First-principles data

[transition-state theory on rev-vdW-DF2//r2SCAN+rVV10] Ru (0001), bare, reaction Hf(MeCp)2Me(OMe) → C14H19HfO* + H* (by C-H scission; Hf(MeCp)2Me(OMe) = methoxo(methyl)bis(methylcyclopentadienyl)hafnium) at a full inhibitor layer of 3-hexyne (bound by hexyne → C6H9* + ½ H2; 3.2 per nm²), less one molecule per cell,, 1.57 nm² cell, gas at 10 Pa (remark: not checked against measurements; with estimated vibrations): Arrhenius activation energy for reaction from the adsorbed state (250 °C) = 0.75 eV, common logarithm of the forward reaction rate coefficient (per second, from the adsorbed state) at 250 °C = 3.2, log k_b (base 10, backward reaction, s⁻¹) at 250 °C = 7.7, log10 γ (γ = reaction probability per collision) at 250 °C = -11.7
[transition-state theory on optB88-vdW//r2SCAN+rVV10] amorphous SiO₂ with 4.1 OH per 100 Å² of surface, reaction [C7H18NO2Si]* + Ru(tmm)(CO)3 → [C7H18NO2Si]Ru(tmm)(CO)2* + CO (Ru(tmm)(CO)3 = tricarbonyl(trimethylenemethane)ruthenium) at a full inhibitor layer of (3-aminopropyl)triethoxysilane (bound by APTES + H* → SiC7H18NO2* + C2H6O; 1.4 per nm²), 1.45 nm² cell, gas at 10 Pa (remark: not checked against measurements; an unconfirmed saddle; one patch of a glass that a learned potential made; other bonds change too; the slab has a lower form; with estimated vibrations): Arrhenius activation energy for reaction from the adsorbed state (250 °C) = 1.48 eV, common logarithm of the forward reaction rate coefficient (per second, from the adsorbed state) at 250 °C = -2.4, log k_b (base 10, backward reaction, s⁻¹) at 250 °C = 6.1, log10 γ (γ = reaction probability per collision) at 250 °C = -13.0
[transition-state theory on r2SCAN+rVV10] β-Si3N4(0001) with 6.0 OH and 6.0 NH per nm², reaction O-H* + Ru(acac)3 → O-Ru(acac)2* + Hacac (Ru(acac)3 = tris(acetylacetonato)ruthenium), 1.50 nm² cell, gas at 10 Pa (remark: this method missed its lab check on sticking probabilities; a lower, reacted state exists; the saddle covers only part of the step; the slab has a lower form): Arrhenius activation energy for reaction from the adsorbed state (250 °C) = 1.03 eV, log10 of the frequency factor for reaction of the adsorbed molecule in s⁻¹ at 250 °C = 11.9, common logarithm of the forward reaction rate coefficient (per second, from the adsorbed state) at 250 °C = 2.0, log k_b (base 10, backward reaction, s⁻¹) at 250 °C = 4.2, log10 γ (γ = reaction probability per collision) at 250 °C = -9.4
[transition-state theory on optB88-vdW//r2SCAN+rVV10] W (110), bare, reaction HfCp(OMe)3 → C8H13HfO3* + H* (by C-H scission; HfCp(OMe)3 = (cyclopentadienyl)trimethoxohafnium) at a full inhibitor layer of bis(dimethylamino)dimethylsilane (bound by SiMe2(NMe2)2 → SiC4H12N* + C2H6N*; 1.3 per nm²), less one molecule per cell,, 1.48 nm² cell, gas at 10 Pa (remark: not checked against measurements; with estimated vibrations): Arrhenius activation energy for reaction from the adsorbed state (250 °C) = 0.09 eV, common logarithm of the forward reaction rate coefficient (per second, from the adsorbed state) at 250 °C = 12.2, log k_b (base 10, backward reaction, s⁻¹) at 250 °C = 3.5, log10 γ (γ = reaction probability per collision) at 250 °C = 0.0
[transition-state theory on ωB97M-V//r2SCAN+rVV10] HfO₂(1̄11) (monoclinic, chlorinated, terminal Cl 2.3/nm², bridging Cl 6.9/nm²), reaction Cl* + MoOCl4 → MoOCl5* (bound by one of its O in the place of that Cl), 1.31 nm² cell, gas at 10 Pa (remark: r2SCAN+rVV10 missed its lab check on sticking probabilities; includes the strain of a crowded layer): Arrhenius activation energy for reaction from the adsorbed state (250 °C) = 1.05 eV, common logarithm of the forward reaction rate coefficient (per second, from the adsorbed state) at 250 °C = 1.3, log k_b (base 10, backward reaction, s⁻¹) at 250 °C = 11.4, log10 of the site-normalized forward reaction rate in s⁻¹ at 250 °C, treating the reaction as irreversible = -5.5
[transition-state theory on r2SCAN+rVV10] TiN(111) with a full monolayer of O at the next-layer N lattice sites and 1/3 ML H bonded to O, reaction O-H* + RuCpEt(CO)2 → O-RuEt(CO)2* + CpH (RuCpEt(CO)2 = dicarbonyl(cyclopentadienyl)(ethyl)ruthenium), 0.93 nm² cell, gas at 10 Pa (remark: this method missed its lab check on sticking probabilities; from a constrained structure, not a true saddle; with estimated vibrations): Arrhenius activation energy for reaction from the adsorbed state (250 °C) = 1.62 eV, log10 of the frequency factor for reaction of the adsorbed molecule in s⁻¹ at 250 °C = 11.7, common logarithm of the forward reaction rate coefficient (per second, from the adsorbed state) at 250 °C = -4.0, log10 γ (γ = reaction probability per collision) at 250 °C = -14.1